Simulation summary

Formula & Space group & Case & Method & Result \\
\hline
HfNbN2 & Pbcm, No. 57 & (110) facet, 8.0 Å slab & PBEsol & calculated electronic band gap 0.00 eV \\
Mo2Mn3Fe & R-3m, No. 166 & - & PBEsol & mean atomic volume 11.9 A^3/atom \\
platinum monoboride & I4/mmm, No. 139 & (100) facet, 9.5 Å slab & HISS+SOC & work function Φ 5.20 eV \\
ferroelectric RDP & - & neutral v_{Rb} center, 32-atom supercell, referenced to the pure elements & PBEsol & E_f 5.46 eV \\